Calculated properties

Formula & Space group & Case & Method & Theoretical electronic band gap [eV] \\
\hline
orthorhombic Ca2PN3 & #64 & - & r²SCAN & 3.06 \\
MgMn3SeSTe2 & Cm & on the lattice of MgCd3SeSTe2 & BLYP & 0.40 \\